WC-type MoC
functional: PBEsol
electronic DOS in a window of about ±0.2 eV centered on the Fermi energy: 0.211 states/eV per atom
⟨vF⟩: 5.675 10⁵ m/s

La2Ni2I (space group P-6m2), (11-20) surface, 8.1 Å film
functional: LDA
electronic DOS in a window of about ±0.2 eV centered on the Fermi energy: 1.099 states/eV per atom